Computed values

optB88-vdW on rev-vdW-DF2 geometries run on bare (10-10) surface of AlN, ordered monolayer of the phosphonic acid C4H11O3P (R-PO(OH)2 → RPO3H* + H*, R = butyl, H* on a surface anion), packing density 2.59 molecules/nm², 2 per supercell (remark: not checked against measurements; protons moved, so the layer isn't quite the equation's product) finished: per-molecule reaction energy ΔE_r (from the uncoated surface and gaseous reactant, ΔE_r < 0 favorable) = -7.04 eV
hybrid DFT (HSE06) run on O vacancy near the interface of monoclinic HfO2(001) on amorphous SiO2, 0.5 Å into the monoclinic HfO2 from interface 2, total charge +2, reaction: H in the O vacancy + H on a nearby anion → the vacancy + H2 (remark: one path at one site in one model; an end point may not be fully relaxed; more than one step, with one saddle converged; not checked against measurements) finished: activation energy for the reverse reaction, E_a,r = 0.81 eV
DFT (PBEsol) run on uncovered GaN(10-10), band of the antisymmetric N-C stretch of CH3 bonded to N (mixed with the rock of CH3 bonded to N; the higher in wavenumber of 2 such; 2 modes per cell) at the reacting site after the step Hf(NMe2)4 → Hf(NMe2)3* + NMe2*, supercell cross-section 1.0 nm² (remark: the product may have lower forms) finished: bond length averaged over the stretching bonds = 1.463 Å
DFT (r2SCAN) run on C substituting for Si at the (101) twin boundary in C54 TiSi2, one solute atom per 0.80 nm², with a the shortest axis and c the longest (remark: not checked against measurements; the solute relaxes over 1 Å off that site) finished: segregation energy from its most stable form, off the lattice sites beside an empty Si site, in bulk TiSi2 (negative if bound) (most stable site) = -1.58 eV
DD-PBE0 on HSE06 geometries run on HfO4Zr (#7), magnesium substituting for hafnium adjacent to tungsten substituting for hafnium (Mg_Hf–W_Hf), polar orthorhombic phase, Hf and Zr in alternate (001) planes, charge -1, spin 1/2, about C1 symmetry, nucleus: O with 2 Zr at 2.13 to 2.22 Å, 1 W at 2.15 Å and 1 Mg at 2.16 Å, 2.15 Å from the atom with the most spin (remark: the sign means little, as η is near 1) finished: ¹⁷O quadrupolar coupling constant C_Q = -1.67 MHz
r²SCAN+rVV10 run on Hf(NEtMe)4 adsorbed on Ge(100)-(2×1), with one OH and one H on each dimer, and every OH on the same side of the row, coverage 0.39 per nm², reacted: HfC12H33N4 (with H from the surface, on O) (remark: not checked against measurements; other products may be lower) finished: reactive adsorption energy relative to the gas-phase molecule (negative = exothermic) = -2.52 eV
DFT (r2SCAN) run on substitutional Mo on the Al site at the Σ3 (112)[1-10] symmetric tilt grain boundary of CsCl-type IrAl, solute swapped for an Al atom 1.3 Å from the plane of the boundary, one per 0.88 nm² of boundary area (remark: not checked against measurements) finished: ΔE_seg from a substitutional site in bulk IrAl (negative = attractive) = -0.65 eV
harmonic transition-state theory on optB88-vdW//rev-vdW-DF2 run on dissociation of adsorbed cyclo[CH(SiCl2)CHCHCHCH] into adsorbed Cp and SiCl2 on the Si-terminated HfSi(210) surface (lattice parameters b < c < a) (remark: the same calculation in rev-vdW-DF2 missed its lab check on barriers) finished: log₁₀ of the forward rate constant k_f (s⁻¹) at 200 °C = 8.3, log₁₀ of the forward rate constant k_f (s⁻¹) at 300 °C = 9.2, log₁₀ of the forward rate constant k_f (s⁻¹) at 400 °C = 9.8, log10 of the reverse rate constant in s⁻¹ at 300 °C, per site at unit coverages = 6.3
HSE06 on r²SCAN geometries run on a-InGaO (In:Ga = 2:1), O atom (bonded to 3 In; 3.88 Å from the defect) at an O vacancy holding one H (charge +1; as H on metal; the missing O was bonded to 4 In; nearest metals In at 2.1 Å, In at 2.1 Å, In at 2.4 Å, In at 2.5 Å and Ga at 3.4 Å) (remark: such values missed their lab check; a learned potential made the glass) finished: ¹⁷O QCC (C_Q) = 4.60 MHz
ωB97M-V/C-PCM//B3LYP-D4 with no outer waters run on complexation reaction [ReO3(OH)(H2O)] + C2H4O2 ⇌ [ReO3(C2H4O2)(OH)] + H2O in aqueous medium, ligand, in any protonation state: acetate (remark: not checked against measurements, and ωB97M-V/SMD's mean absolute error on binding constants is 9.3 log units) finished: common logarithm of the reaction equilibrium constant at 25 °C = -1.7
DD-r²SCAN + one-dimensional multiphonon theory with HSE06 coupling run on β-Si3N4 (P63/m), Ge on Si's site next to Ge on Si's site, net spin 0 μB at charge 0 and 1 μB at charge -1 (remark: one charge is never the lowest (negative U); the pair isn't bound at some charges; the carrier changes its orbital on the way; from an extrapolated curve; such values missed their lab check badly, and real capture can be far faster) finished: σ_n(T = 300 K) for direct multiphonon capture of an electron at a defect of charge 0 = 2.2e-15 cm²
rev-vdW-DF2 run on reaction HfH(NH2)(Cp)* → HfH(Cp)* + NH2* on Hf/N-terminated HfN(100) (remark: this method puts whole depositions too far uphill) finished: surface reaction energy ΔE, each adsorbate in its own cell = 0.96 eV
PBE0-D3(BJ)//ωB97X-D3(BJ) run on the gas-phase oxidative addition TaHCp2 + N2H4 → TaH(NH2)2Cp2 (remark: the same calculation in ωB97M-V missed its lab check on activation energies; strong spin-orbit coupling is left out) finished: enthalpy of the transition state at 298 K relative to the separated reactants for step 2 of 2 on the triplet pathway = 142.0 kJ/mol
DFT (r2SCAN) run on amorphous indium gallium zinc oxide with an atomic ratio of In:Ga:Zn = 4:1:1, O atom (neighbours Ga at 1.94 Å (which has 3 O), In at 2.05 Å (4 O), In at 2.30 Å (6 O), In at 2.33 Å (6 O); 3.17 Å from the defect) at an O vacancy holding one H (charge -1; as H on metal; the missing O was bonded to 2 In, 1 Ga and 1 Zn; nearest metals In at 1.7 Å, Ga at 1.8 Å, Zn at 2.3 Å, In at 2.5 Å and Zn at 3.8 Å) (remark: such values missed their lab check; a learned potential made the glass; metals trap two of the electrons, and in HSE06 such forms are almost never as stable as charge +1) finished: ¹⁷O QCC (C_Q) = -4.98 MHz, EFG asymmetry parameter η = 0.39
RPBE ΔSCF on r²SCAN+rVV10 geometries run on clean Ta(110), surface Ta atom (bonded to 10 Ta, and to Cl of the adsorbate; 0.1 Å above the adsorbate-free surface's top heavy atom; one of 6 alike) beside the adsorbed product of the step TiCl3* → TiCl2* + Cl* (earlier: TiCl4 dissociates at its bond to Cl), 0.81 nm⁻² coverage (remark: its lab check passed, but had no case like this; may be in another magnetic state; the product may have lower forms) finished: E_B(Ta 4f7/2) (E_F = 0, calibrated to one experimental line) = 22.06 eV, binding energy offset of the tantalum 4f7/2 photoemission peak from the substrate's own peak = 0.49 eV
hybrid DFT (HSE06) run on a regular Si-Si bond with added H near the interface of SiO2 on Si0.75Ge0.25(001) strained to Si, 1.6 Å into the Si0.75Ge0.25 from interface 1 (remark: one site in one model; its depth differs with its charge; this method missed its lab check) finished: isotropic 73Ge hyperfine parameter at the most spin-polarized atom in charge state 0 = -138.9 MHz
r²SCAN ΔSCF run on a-InZnO (In:Zn = 5:1), O atom (neighbours Zn at 2.11 Å (which has 5 O), Zn at 2.16 Å (4 O), In at 2.17 Å (5 O), In at 2.18 Å (3 O); 2.62 Å from the defect) at an O vacancy (charge 0; the missing O was bonded to 2 In and 1 Zn; nearest metals In at 1.2 Å, In at 2.1 Å, Zn at 2.2 Å, Zn at 3.1 Å and In at 3.4 Å) (remark: not checked against measurements; a learned potential made the glass) finished: O 1s BE shift vs. mean O BE of the defect-free film = -0.26 eV
dielectric-dependent range-separated hybrid r²SCAN run on a vacancy of Pt beside an adatom of H in free-standing monolayer 1T-PtSe2 (remark: the same atoms are lower as another defect; such values missed their lab check) finished: charge-state transition level (0/+) referenced to the VBM = 1.01 eV, charge-state transition level (0/+) under the CBM = 1.46 eV, vacuum-aligned ε(+1/0) = -5.43 eV
B3LYP-D4/C-PCM run on intermediate in the aqueous cleavage of the Al-N bond of AlCl2(H2O)-NHAl(OH)2(H2O) (a cluster model of AlN) by H2O2 (keeping its O-O bond), 3 further explicit waters, etchant at 1 mol/L, a path on which the metal first binds the new group; at this point: with the bond whole and a new group other than water on the metal finished: Al(central)–N(leaving) bond length = 1.982 Å
RPBE on r²SCAN geometries run on RhSi (#62), gallium substituting for silicon (Ga_Si) (remark: not checked against measurements) finished: dissolution energy of Ga with elemental bulk Ga and Si as reference states = 0.65 eV
DD-RSH-CAM run on trigonal FOY, bismuth substituting for yttrium (Bi_Y) (remark: spin-orbit coupling matters here, and is left out; a charge may not be stable; the host's gap may be too wide) finished: charge-state transition level (0/+) referenced to the VBM = 2.51 eV, charge-state transition level (0/+) under the CBM = 6.01 eV
r²SCAN-D4//ωB97X-D3(BJ) run on gas-phase dissociative ionization e⁻ + As(NH2)(NHtBu)2 → As(NHtBu)2 + NH2⁺ + 2 e⁻ (remark: not checked against measurements) finished: minimum energy thermochemically required for the reaction at 0 K = 13.81 eV
r²SCAN+rVV10 run on short-circuited Mo(110)/wurtzite Al0.67Sc0.33N(0001)/Mo(110) capacitor, 8 cation planes thick, ordered alloy with zigzag chains of the rarer cation, bcc Mo strained to fit the film, abrupt single-domain model, with Nb in place of the metal of the electrode's first plane at its top interface, polarized away from the top interface, planes counted from the interface that the polarization points away from (remark: not checked against measurements) finished: layer-averaged cation Bader charge (cation layer 7) = 2.22 e, layer-averaged cation Bader charge (cation layer 8) = 2.03 e
DFT (PBEsol) run on Rh (#225), randomly placed Ar atoms on Rh sites, concentration of 2.9 per 100 host sites finished: electronic density of states at the Fermi energy, N(E_F) = 1.3 states/(eV atom)
RPBE//rev-vdW-DF2 run on the reaction SiH3CH3* → SiH2CH3* + H* on Si-terminated Mo3Si(110) precovered with 3.7 N(CH3)2 per nm², 1.35 nm² cell (remark: the layer rearranges into a higher form than its reference, and a lower one may exist; the search may have missed a lower arrangement of the layer) finished: intrinsic activation energy of the surface step, from the adsorbed reactant = 0.30 eV, reverse activation barrier from the separately adsorbed products = 0.28 eV, apparent activation energy relative to the gas-phase reactant = -0.07 eV, ΔE_TS relative to the clean surface (gas-phase reference for both) = 0.37 eV
RPBE on r²SCAN+rVV10 geometries run on one Pb atom on suspended single-layer 1H-MoSe2 with a vacancy cluster of one Mo plus three nearest-neighbour Se atoms, cut from the top face (remark: not checked against measurements; assumes that the spin changes freely; leaving the opening costs more) finished: through-layer migration barrier for an atom landing on the upper face, relative to its landing site = 0.95 eV, E_b(bottom→top) through the sheet, referenced to the landing site = 0.94 eV
r²SCAN+rVV10 run on hydroxyl-covered anatase TiO2(001) with a terminal OH density of 4.7 × 10¹⁴ cm⁻², C atom (in CHO2; bonded to H and 2 O) of the adsorbed product of the step OH* + HCOOH → O2CH* + H2O, 0.78 nm⁻² coverage (remark: the real surface's full reconstruction is left out; the product may have lower forms) finished: C–H bond length = 1.10 Å, C–O bond length = 1.26 Å, perpendicular height above the outermost heavy atom of the adsorbate-free substrate = 0.9 Å
PBEsol on HSE06 geometries run on α-Al2O3 (#167), tantalum interstitial (Ta_i), charge 0, spin 1/2, about C1 symmetry, nucleus: Al with 6 O at 1.83 to 2.05 Å, 2.96 Å from the atom with the most spin (remark: the isotropic part lacks core polarization) finished: isotropic ²⁷Al HFCC = 25.1 MHz, b(²⁷Al) = (A_∥ − A_iso)/2 = 0.60 MHz
DFT (r2SCAN) run on As substituting for Si at the coincidence interface of B20 CoSi(001) with Ti(0001), one solute atom per 1.15 nm², matched at 6:15 surface cells, rotated by 0°, Ti strained by 3.4% and -0.5% (remark: not checked against measurements; an idealized interface, with no sites tried inside the Ti; the partner has distorted; r2SCAN probably overstates its magnetism; a lower structure may exist; a lower, rearranged form isn't counted; may not be fully relaxed; the host has moments that may be an artifact; the interface was relaxed in a higher electronic state) finished: lowest segregation energy, referenced to a substitutional site in bulk CoSi (negative values favour segregation) = -1.00 eV
transition-state theory with Eckart tunneling on r²SCAN-D4//ωB97X-D3(BJ) run on vapor-phase oxidative addition (OA) step Mo(CH2CHCHCH2)2 + CH4 → MoH(CH2CHCHCH2)2(CH3) (remark: the same calculation in ωB97M-V missed its lab check on rates; one step's saddle wasn't found in DFT; needs a change of spin, so may be far slower; another path, which needs no crossing of spins, may set the rate; may be far slower at low pressure) finished: decadic logarithm of the infinite-pressure rate coefficient in cm³ s⁻¹ molecule⁻¹ for the singlet route at 100 °C = -16.6, decadic logarithm of the infinite-pressure rate coefficient in cm³ s⁻¹ molecule⁻¹ for the singlet route at 200 °C = -16.1, decadic logarithm of the infinite-pressure rate coefficient in cm³ s⁻¹ molecule⁻¹ for the singlet route at 300 °C = -15.7, decadic logarithm of the infinite-pressure rate coefficient in cm³ s⁻¹ molecule⁻¹ for the singlet route at 400 °C = -15.4
harmonic transition-state theory on r²SCAN+rVV10//rev-vdW-DF2 run on the reaction N2H4* → 2 NH2* on Ir(211) precovered with 1.6 acac per nm², 1.82 nm² cell, acac: acetylacetonate (remark: the same calculation in rev-vdW-DF2 missed its lab check on clean surfaces' barriers; the layer rearranges into a higher form than its reference, and a lower one may exist; the layer has a lower arrangement that the search missed; the search may have missed a lower arrangement of the layer) finished: log₁₀ of the forward rate constant k_f (s⁻¹) at 200 °C = 9.7, log₁₀ of the forward rate constant k_f (s⁻¹) at 300 °C = 10.3, log₁₀ of the forward rate constant k_f (s⁻¹) at 400 °C = 10.8
DFT (PBEsol) run on monoclinic HfO2, space group P21/c, with Sr on 3.12% and Nb on 6.25% of cation sites, σ = 0, single SQS configuration, Hf29Nb2SrO64 (remark: not checked against measurements) finished: average high-frequency dielectric constant ε_∞ = 5.07